Calculated properties

WV3B4 (space group Pmm2) was studied in GGA-PBE, where its volume equals 9 Å³ per atom.
cupric phosphate (Cu3(PO4)2) (space group P-1) was studied in r²SCAN, where its reduction limit against Li equals 3.29 V and its capacity for Li of the first step of reduction equals 423 mAh/g.
Within optB86b-vdW, SbCl5·H2O (space group P1) is found to have a net magnetic moment of 0.0 μB per atom.
Within r²SCAN, Te2Cl (space group Pnma) is found to have a volume of 33 Å³ per atom.